[r²SCAN+rVV10] bare (111) surface of cubic bixbyite Y2O3, C atom (in C5HF6O2; bonded to O and 2 C; one of 2 alike) of reacted hexafluoroacetylacetone (enol) (split into C5HF6O2 (on Y) and H (on O)), coverage 0.52 per nm² (remark: other products may be lower): C–O bond length = 1.25 angstrom, lower end of the C–C bond-length range = 1.40 angstrom, maximum C–C bond length = 1.54 angstrom, vertical offset Δz from the highest non-H atom of the pre-adsorption surface = 1.7 angstrom
[optB88-vdW on rev-vdW-DF2 geometries] pristine α-Al2O3(0001), ordered monolayer of the carboxylic acid C7H5F9O2 (R-COOH → RCOO* + H*, R = 1H,1H,2H,2H-perfluorohexyl, H* on a surface anion), 2.56 molecules per nm², 1 per cell (remark: not checked against measurements; includes a rearrangement of the surface): energy change per molecule on reaction of the gas with the uncoated surface (negative if energy is released) = -3.07 eV
[r²SCAN+rVV10//rev-vdW-DF2] loss of one H atom from adsorbed CHOH to the Ir(100) surface, leaving HCO* and H* (remark: not checked against measurements): energy of reaction with all species adsorbed separately = -0.69 eV
[TASK on r²SCAN geometries] InAs (F-43m) with Ca on 3.12% of the In sites (5.6×10²⁰ cm⁻³), periodic array of neutral dopants, at the undoped r2SCAN+rVV10 lattice, no spin-orbit coupling (remark: not checked against measurements): number of free holes per dopant atom = 1
[r2SCAN] Al3Hf (I4/mmm), V(Hf)-O(i) complex, D022 structure: point-defect relaxation volume from a 256-site supercell calculation = -1.0 Å³, minimum interatomic distance between the defect atom and Al = 1.82 angstrom, separation between the O defect and the vacancy center = 1.83 angstrom, Bader net charge of the oxygen atom forming the defect = -1.82 e
[LDA on r²SCAN+rVV10 geometries] orthorhombic (Pca2_1) Hf0.5Zr0.5O2(001) ferroelectric capacitor with Ti-terminated TiN(111) electrodes at zero bias, 8 cation planes thick, ordered alloy, rock-salt TiN strained to fit the film, abrupt single-domain model, polarization counted from cubic fluorite, with 1/2 N added for each outermost cation at its top interface, polarized toward the top interface (remark: the same calculation in HSE06 missed its lab check; a band edge is near the Fermi level in r2SCAN+rVV10, so carriers may spill into the film; electrons in the film probably pin an interface's barrier): electron barrier Φe at the interface with positive bound polarization charge = 0.23 eV
[HSE06] V_C near the interface of SiO2 on the 4H polytype of SiC, (11-20) face, 5.3 Å into the 4H-SiC from interface 1, at a site bonded to 4 Si (remark: one site in one model): integrated spin density in charge state -2 = 0.00 μB, shortest distance between Si atoms on opposite sides of the vacancy, charge state -2 = 2.44 angstrom
[PBEsol] isolated Bi adatom on Rh(111) (remark: the same calculation in r2SCAN+rVV10 missed its lab check on barriers): minimum activation energy for surface diffusion by hopping = 0.167 eV
[HSE06 on r²SCAN geometries] gallium(III) antimonide (F-43m), Cd substituting for Ga at the Ga core of a 90° Shockley partial, Burgers vector 1/6⟨112⟩, line along ⟨110⟩, glide plane (111), core structure: glide set, with the double-period reconstruction, one defect per 17.3 Å of line (remark: the same calculation in r2SCAN missed its lab check in Si; includes the potential of a charged line, which depends on the cell; an electronic state is unsure): segregation energy to the dislocation for charge state -1, sign chosen so that positive means attraction = 0.16 eV
[RPBE on rescaled rev-vdW-DF2 geometries] N at a subsurface interstitial site of Si-terminated MnP-structured RhSi(011), axes b < a < c, the most weakly bound atom of an adsorbed layer of 10.1 N atoms/nm² (8 per cell), with the others left on the surface, most stable site up to 2.15 Å deep (remark: the same calculation in rev-vdW-DF2 missed its lab check on pure metals; a whole plane shifted sideways, so it may depend on the slab's size; in this small cell a structure with slid planes lies lower; reference state: metastable, as a structure with a displaced host atom lies over 1 eV lower): relative energy (on-surface nitrogen taken as zero) = 0.07 eV
[r2SCAN] tetragonal polymorph of HfO2 (P42/nmc) with 6.25% of its cation sites taken by La and 6.25% by P, stress-free, one quasi-random Hf28La2P2O64 cell (remark: not checked against measurements; the tetragonal cell is distorted, and is tetragonal only on average): shortest cell edge in the pseudocubic setting = 5.099 angstrom, bpc (apc ≤ bpc ≤ cpc) = 5.122 angstrom, largest pseudocubic lattice parameter = 5.216 angstrom
[HSE06] diamond cubic elemental silicon (Fd-3m), Zn(Si)-Ga(Si) complex, net spin 1 μB at charge 0 and 0 μB at charge -1: mass-weighted displacement ΔQ between charge states 0 and -1 = 1.05 amu^½ Å, largest atom displacement on changing charge state, 0/-1 = 0.07 angstrom